Computed values

Calculations on substitutional vanadium on the Ga site in β-Ga2O3 (space group C2/m) (on the Ga site with 6 O neighbours at a mean 2.00 Å, net spin 1 μB at charge +1 and 2 μB at charge 0) with r2SCAN (remark: such barriers missed their lab check, and real ones can be far lower) yield a non-radiative electron-capture barrier by Marcus theory, starting from charge state +1 of 0.02 eV.
Calculations on the vapor-phase conversion of RhF6 to Rh(CH3C(O)O)F5 by protonolysis with CH3C(O)OH (byproduct HF) with ωB97M-V//ωB97X-D3(BJ) yield a transmission coefficient κ (Eckart tunneling, highest TS, 100 °C) of 1, a transmission coefficient κ (Eckart tunneling, highest TS, 200 °C) of 1, a transmission coefficient κ (Eckart tunneling, highest TS, 300 °C) of 1 and a transmission coefficient κ (Eckart tunneling, highest TS, 400 °C) of 1.
With HSE06//r2SCAN+rVV10, we obtain for the reaction Br(g) → Br(surface) on bare InP(110) following bromine adsorption, 12.2 × 10¹⁴ cm⁻² Br added (1.47 nm² cell) (remark: r2SCAN+rVV10 missed its lab check on metals; a rebuilt layer, which a real surface needn't reach) a mean ΔE_rxn from zero up to this coverage of -2.30 eV.
Calculations on gaseous AlCl2(NSi2H6) (name: dichloro(disilylamido)aluminium) with G0W0@ωB97X-D3(BJ)//ωB97X-D3(BJ) (remark: not checked against measurements) yield a negative of the energy of occupied level 2 relative to vacuum, counted from the highest, degenerate levels grouped of 11.9 eV, a negative of the energy of occupied level 3 relative to vacuum, counted from the highest, degenerate levels grouped of 12.3 eV, a negative of the energy of occupied level 4 relative to vacuum, counted from the highest, degenerate levels grouped of 12.5 eV, a negative of the energy of occupied level 5 relative to vacuum, counted from the highest, degenerate levels grouped of 12.8 eV, a negative of the energy of occupied level 6 relative to vacuum, counted from the highest, degenerate levels grouped of 12.8 eV and a negative of the energy of occupied level 7 relative to vacuum, counted from the highest, degenerate levels grouped of 13.4 eV.
Calculations on an excess Pd atom in non-crystalline HfO2 (mean over cells' lowest sites) with r2SCAN (remark: not checked against measurements; a learned potential made the glass; an electronic state is unsure) yield a (0/-1) CTL above the VBM of 3.85 eV.
Calculations on the reaction CH3CH2I* → C2H5* + I* on Ir(111) precovered with 2.9 CH2CHCH2 per nm² (1.03 nm² cell) with harmonic transition-state theory on r2SCAN+rVV10//rev-vdW-DF2 (remark: the same calculation in rev-vdW-DF2 missed its lab check on clean surfaces' barriers; the program warned about an electronic state; the layer rearranges into a higher form than its reference, and a lower one may exist) yield a log10 of the forward rate constant in s⁻¹ at 200 °C of 8.8, a log10 of the forward rate constant in s⁻¹ at 300 °C of 9.6, a log10 of the forward rate constant in s⁻¹ at 400 °C of 10.2 and a log10 of the reverse rate constant in s⁻¹ at 300 °C, per site at unit coverages of -3.1.
With r2SCAN molecular dynamics, we obtain for a PKA on the Te sublattice of Sb2 Te3 (tetradymite structure, bonded to 3 Sb, 140-atom cell at 0 K, at r2SCAN+rVV10's lattice) (remark: not checked against measurements; the damage lies in a narrow window, as a stronger kick left none) a minimum Ed over 12 tried directions, any surviving damage of 7.93 eV.
With HSE06, we obtain for substitutional Ta on the Hf site (Ta_{Hf}) in ordered Hf0.5Zr0.5O2 (space group Pc) (polar orthorhombic phase, Hf and Zr in alternate (001) planes, charge -1, spin 1, about C1 symmetry, nucleus: O with 1 Hf at 2.02 Å, 1 Zr at 2.08 Å and 1 Ta at 2.17 Å, 2.17 Å from the atom with the most spin) a ¹⁷O HFC principal value Aii (lowest in magnitude) of 0.66 MHz, a principal component of A(¹⁷O) with the second-largest magnitude of -1.54 MHz, an oxygen-17 hyperfine interaction tensor eigenvalue farthest from zero of 3.81 MHz and an A_iso^core(¹⁷O) of 0.51 MHz.
Calculations on a Li–Mg defect pair (Li_{Ga}–Mg_{Ga}) in wurtzite GaN (in its lowest form at each charge) with HSE06 (remark: not checked against measurements) yield a V_rel (q = -1, EF = VBM) of 6.3 Å³, a trace of the relaxation volume tensor for q = -1, EF at the CBM of 0.2 Å³, a gradient of formation energy against tensile biaxial strain, (001) plane, charge -1, p-type limit (EF at VBM) of -134 meV/%, a minimum ∂E_form/∂ε over orientations, uniaxial tension along [100] with lateral relaxation, charge state -1, Fermi level at Ev of -66 meV/% and a maximum strain derivative of the defect formation energy over orientations, uniaxial tension along [100], charge state -1, Fermi level at the VBM of -35 meV/%.
Calculations on an O atom (bonded to 2 Ga and 1 Zn; 3.21 Å from the defect) at an O vacancy (charge 0; the missing O was bonded to 2 Ga and 1 Zn; nearest metals Ga at 1.4 Å, Ga at 1.6 Å, Zn at 2.4 Å, Ga at 3.1 Å and Ga at 3.3 Å) in amorphous oxide of Ga and Zn in the atomic ratio 2:1 with LAK on r2SCAN geometries (remark: such values missed their lab check; a learned potential made the glass) yield a C_Q(¹⁷O) of 3.80 MHz.
With PBEsol ΔSCF on r2SCAN+rVV10 geometries, we obtain for a C atom (in C6H7; bonded to H and 2 C, and to Ni of the surface; one of 3 alike) of reacted Pt(MeCp)Me3 (split into C2H6Pt (on Ni and Si), C6H7 (on Ni and Si) and CH3 (on Si)) on NiSi(010) (clean surface, Pnma indexing, b = shortest axis) (coverage 0.89 per nm²) (remark: not checked against measurements; the thin slab distorts; the surface is metastable, as it has a lower form; other products may be lower) a core-level C 1s binding-energy shift (relative to C bonded to H, 2 C and Pt in gaseous Pt(MeCp)Me3, a weighted mean over 4 such atoms, after adding the adsorbate-free surface's work function) of -1.07 eV.
Calculations on Al(CH3)2Cl adsorbed on Al/Ni-terminated NiAl(110) precovered with 7.5 CH3 per nm² (0.94 nm² cell) with r2SCAN+rVV10//rev-vdW-DF2 (remark: the same calculation in rev-vdW-DF2 missed its lab check on clean surfaces; an adsorbed state may be short-lived; the layer has a lower arrangement that the search missed; it binds differently on the clean surface) yield an adsorption energy difference from the bare surface (positive if weaker) of 0.68 eV.
Calculations on interstitial H in amorphous InGaZnO4 (cooled at 270 K/ps) (168-atom sample no. 7, Fermi level at the conduction band minimum, against ½H2) with HISS (remark: a learned potential made the glass; not checked against measurements; includes a lasting rearrangement of the glass) yield an E_form at the most stable site (OH beside 2 trapped e⁻, q = -1) of 0.10 eV.
With r2SCAN, we obtain for a F–H defect pair (F_{O}–H_{i}) in alpha-SnO (charge +2, atom: O with 1 H at 0.99 Å, 3 Sn at 2.26 to 2.39 Å and 1 F at 2.51 Å, 1.0 Å from the defect) a QTAIM atomic charge of O in the ground state of -1.31 e and a change in O Bader charge relative to the perfect crystal of 0.01 e.
With RPBE//rev-vdW-DF2, we obtain for NH2 adsorbed on Ru(0001) precovered with 3.9 C2H5 per nm² (1.02 nm² cell) (remark: the same calculation in rev-vdW-DF2 missed its lab check on clean surfaces) a formation energy referenced to gas-phase NH3 and H2 of 0.05 eV and an adsorption energy difference from the bare surface (positive if weaker) of 0.23 eV.
Calculations on V dissolved in Al3 Ru2 (space group I4/mmm) (rich limits set by the pure elements or spontaneous vacancies, ignoring other compounds) with RPBE on r2SCAN geometries (remark: the same calculation in r2SCAN missed its lab check) yield an equilibrium activation energy for diffusion by the Al vacancy mechanism, relative to its most stable site (Ru-rich limit) of 2.59 eV and a Q (V_Al mechanism, equilibrium, Al-rich, from the most stable site) of 4.43 eV.
Calculations on SiGe (F-43m) with Mg on 6.25% of the Ge sites (1.5×10²¹ cm⁻³) (ordered alloy, periodic array of neutral dopants, at the undoped r2SCAN lattice) with r2SCAN (remark: the same calculation in HSE06 missed its lab check) yield a SOC correction to m*_opt for the undoped host with rigid bands filled to the same hole density of 3 %.
With r2SCAN+rVV10, we obtain for the etch step *Al + *NH2 + HCl(g) → *Al-Cl + NH3(g) (HCl turning NH2 into NH3; once the site has reacted with 1 HCl) on AlN(10-10) surface with one terminal Al-F bond per top-layer Al and one terminal N-H bond per top-layer N (0.93 nm² cell) (remark: not checked against measurements; a higher saddle may lie on the way; includes a rearrangement after desorption; includes the relief of any strain from the step before; the saddle covers only a later part of the step) an overall activation barrier including desorption (largest uphill energy difference from any state to a later one) of 2.33 eV.
With HSE06 ΔSCF on r2SCAN geometries, we obtain for an O atom (neighbours Ga at 1.85 Å (which has 4 O), Ga at 1.92 Å (5 O), Ga at 1.95 Å (4 O); 3.72 Å from the defect) at interstitial H (charge -1; as H on metal; nearest metals In at 1.9 Å, Ga at 1.9 Å, Zn at 2.6 Å, Ga at 2.8 Å and Zn at 3.1 Å) in amorphous InGaZnO_x (In/Ga/Zn molar ratio 1/4/1) (remark: not checked against measurements; a learned potential made the glass; usually not the lowest form at this charge; includes a lasting rearrangement of the glass; without the cell's charged background, about 0.2 eV higher per unit of positive charge) an O 1s BE shift vs. mean O BE of the defect-free film of -0.14 eV.
Calculations on a Ga–Ga defect pair (Ga_{Sn}–Ga_{Sn}) in rutile SnO2 (in its lowest form at each charge) with r2SCAN (remark: not checked against measurements) yield a V_rel (q = -1, EF = VBM) of -8.2 Å³ and a trace of the relaxation volume tensor for q = -1, EF at the CBM of -16.8 Å³.
Calculations on a Si–Cu defect pair (Si_{Hf}–Cu_{i}) in m-HfO2 (charge +2, spin 1/2, about C1 symmetry, nucleus: Si with 5 O at 1.65 to 1.84 Å and 1 Cu at 2.52 Å, part of the defect, 2.52 Å from the atom with the most spin) with DD-PBE0 on HSE06 geometries (remark: the isotropic part lacks core polarization) yield an isotropic ²⁹Si hyperfine parameter A_iso of 6.57 MHz and an anisotropic HF interaction constant b for ²⁹Si (defined by A∥ = a + 2b) of -0.56 MHz.
Calculations on a Ga atom (neighbours O at 1.86, 1.88, 1.88 and 1.92 Å; nearest metal Zn at 2.80 Å; 4.9 Å from the defect) at an O vacancy holding one H (charge 0; as H on metal; the missing O was bonded to 3 Ga; nearest metals Ga at 1.7 Å, Ga at 1.9 Å, Ga at 2.3 Å, Zn at 3.4 Å and Zn at 3.7 Å) in amorphous Ga-Zn oxide (Ga:Zn = 1:2) with HSE06 on r2SCAN geometries (remark: a learned potential made the glass; it may ionize in a larger cell; this form is never the stable one in HSE06) yield a s-channel spin population in the atom's projector augmented-wave sphere of 0.009 electrons, a p-orbital spin population in the atom's PAW sphere of 0.005 electrons and a local d spin magnetization in the PAW sphere of 0.001 electrons.
Calculations on Pt(CH2CHCH2)2/PtSi(011) (b < a < c setting, Si-terminated) with 15.8 Si/nm² preadsorbed (1.58 nm² cell) with rev-vdW-DF2 (remark: the surface itself rearranges; the search may have missed a lower arrangement of the layer) yield an adsorbate net charge from Bader charge analysis of -1.42 e, a work function change upon adsorption, ΔΦ of -0.44 eV and an ω_max of the adsorbate (harmonic) of 3126 cm^-1.
Calculations on the reaction O-GaEt2* + O3 → O-GaEt(CH2CH2-OOOH)* (oxidant's insertion; following O-H* + GaEt3 → O-GaEt2* + C2H6; the grafted Ga is bonded to one O and one OH of the surface) on α-cristobalite SiO2(101) surface with a single-silanol density of 4.9 nm⁻² (1.63 nm² cell) with transition-state theory on ωB97M-V//r2SCAN+rVV10 (remark: not checked against measurements; a higher saddle may lie on the way; a lower path may exist; one determinant describes ozone poorly) yield a lg(r/s⁻¹) per free surface site, gas → TS, 1 Torr, 100 °C of -2.7, a lg(r/s⁻¹) per free surface site, gas → TS, 1 Torr, 200 °C of -1.8, a lg(r/s⁻¹) per free surface site, gas → TS, 1 Torr, 300 °C of -1.1 and a lg(r/s⁻¹) per free surface site, gas → TS, 1 Torr, 400 °C of -0.6.
With ωB97M-V//ωB97X-D3(BJ), we obtain for the entrance-channel complex for gas-phase formation of GeH3SiCl3 from SiHCl3 and GeH2 by insertion (singlet) (remark: not checked against measurements) a relative enthalpy at 298 K (vs. separated reactants) of -27.4 kJ mol⁻¹.
Calculations on Int-1 of uncatalysed aqueous hydrolysis of Si–O in the SiO2 model cluster Si(OSiH3)2(OH)–OH (3 further explicit waters, in pure water, associative path; at this point: adduct) with B3LYP-D4/C-PCM yield a length of the Si–O bond to the leaving group of 1.681 angstrom.
Calculations on an O vacancy near the a-SiO2/monolayer-MoS2 interface (7.3 Å into the amorphous SiO2 from interface 2, at a site bonded to 2 Si, Fermi level at the VBM of monolayer MoS2, against O2 molecules) with r2SCAN+rVV10 (remark: one site in one model; not converged with the cell's size; not checked against measurements) yield an E_f (q = +2) of 6.15 eV.
With LAK + Landauer transport, we obtain for Sn in bcc Mo (at the Σ13 (431)[-111] STGB) (substituting for Mo, 3.95 solute atoms per nm²) (remark: the same calculation in r2SCAN missed its lab check on pure metals' clean boundaries; may not be converged) a RA_doped − RA_clean of 0.251 fΩ m², a resistance–area product (RA) of 1.11 fΩ m², a mean probability of electron backscattering at the interface of 55.9 % and a Landauer conductance per unit area of 0.5017 ×10¹⁵ S/m².
With r2SCAN+rVV10, we obtain for one Se atom on free-standing monolayer h-BN, 21.8° tilt grain boundary (pentagons and heptagons, B–B bonds) (the relaxed defect's two sides differ, and one is called the upper, at the transition state for passing through) (remark: bonds of the sheet break open) a z − z_mid (height above the sheet's mid-plane) of 0.26 angstrom, a Bader effective charge of Se of -1.06 e, a PAW-sphere magnetic moment of Se of 0.00 Bohr magnetons, a shortest distance between the guest Se and the B atoms of the sheet of 1.91 angstrom, a maximum atomic displacement Δr_max within the membrane of 2.61 angstrom and a sheet deformation energy of 9.12 eV.
Calculations on the ligand substitution [Cd(C2H8N2)(H2O)4]²⁺ + C2H8N2 ⇄ [Cd(C2H8N2)2(H2O)2]²⁺ + 2 H2O in aqueous medium (ligand, in any protonation state: ethylenediamine) with ωB97M-V/SMD//B3LYP-D4 with 12 explicit outer waters (remark: this method missed its lab check; the method's mean absolute error on like measurements is 2.5 log units; a structure keeps a stray imaginary mode) yield a log10 of the association constant at 25 °C of 7.3 and a standard-state reaction Gibbs free energy (25 °C) of -41.7 kJ mol⁻¹.
Calculations on the reaction Zr-O + HBr → Zr-Br + H-O of one molecule with one Zr-O bond in non-crystalline ZrO2 (at one 1.96 Å bond picked for a low transition state, with the attacked Zr bonded to 6 O, and the leaving O to 2 Zr at an angle of 146° to the bond, in the product) with r2SCAN+rVV10 (remark: a learned potential made the glass; other bonds change too) yield a Bader effective charge of the Zr being attacked of 2.60 e, a QTAIM charge of the leaving O atom of -1.36 e, a net Bader charge on the reacting molecule's Br of -0.62 e and a Bader charge of the transferred hydrogen of 0.64 e.
Calculations on one chlorine atom introduced into the amorphous Ti35Al15N50 structure (in one cell, at the most stable site, with nearby atoms Al 2.47, Ti 2.47, Ti 2.57, Al 2.74, N 2.79, N 2.83 Å away) with r2SCAN (remark: a most stable site has a host atom moved to another place, and a lower one may have been missed; a learned potential made the glass) yield a lowest of the three normal-mode frequencies of chlorine in a rigid host of 216 cm^-1, a Cl vibrational frequency (host atoms fixed, middle of three modes) of 251 cm^-1 and a vibrational frequency ν_max of Cl (highest of 3 modes, fixed host) of 269 cm^-1.